Calculated properties

Within DFT-PBEsol, Y2PdGe (space group No. 38) is found to have a transverse elastic wave velocity in the polycrystal of 2.382 km s⁻¹ and an elastic Debye temperature θ_D of 282.6 K.
Ca6SeTe2S3 (space group No. 5) was studied in SOGGA11, where its transverse elastic wave velocity in the polycrystal equals 2.878 km s⁻¹ and its elastic Debye temperature θ_D equals 315.4 K.
Within DFT-r2SCAN, Hg2Mo2Ni3Ir (space group No. 107) is found to have a transverse elastic wave velocity in the polycrystal of 2.200 km s⁻¹ and an elastic Debye temperature θ_D of 300.9 K.
Within DFT-PBEsol, Sc2TiO5 (space group Cmcm) is found to have a transverse elastic wave velocity in the polycrystal of 4.255 km s⁻¹ and an elastic Debye temperature θ_D of 614.7 K.
Co2Ni4Cu3Pt (space group C2) was studied in PET-OMat-S (machine-learned potential), where its transverse elastic wave velocity in the polycrystal equals 2.701 km s⁻¹ and its elastic Debye temperature θ_D equals 397.5 K.
Within DFT-PBEsol, Ca10N4Se3S (space group No. 1) is found to have a transverse elastic wave velocity in the polycrystal of 3.073 km s⁻¹ and an elastic Debye temperature θ_D of 370.0 K.
Within MACE-MPA-0 (machine-learned potential), Ti4AlCNO (space group No. 44) is found to have a transverse elastic wave velocity in the polycrystal of 4.248 km s⁻¹ and an elastic Debye temperature θ_D of 621.0 K.
Sc4SbTeSeS (space group No. 10) was studied in DFT-r2SCAN, where its transverse elastic wave velocity in the polycrystal equals 3.108 km s⁻¹ and its elastic Debye temperature θ_D equals 366.0 K.
Ga4Se3STe2 (space group No. 8) was studied in DFT-r2SCAN, where its transverse elastic wave velocity in the polycrystal equals 2.039 km s⁻¹ and its elastic Debye temperature θ_D equals 220.1 K.
Within rVV10, HfScMn4Al8 (space group No. 123) is found to have a transverse elastic wave velocity in the polycrystal of 3.825 km s⁻¹ and an elastic Debye temperature θ_D of 510.5 K.
Within Stillinger-Weber (force field), Cd3Hg9S10Se2 (space group No. 6) is found to have a transverse elastic wave velocity in the polycrystal of 1.945 km s⁻¹ and an elastic Debye temperature θ_D of 220.1 K.
BeZn2CdSeTe3 (space group No. 8) was studied in PET-OMAD-S (machine-learned potential), where its transverse elastic wave velocity in the polycrystal equals 1.993 km s⁻¹ and its elastic Debye temperature θ_D equals 222.6 K.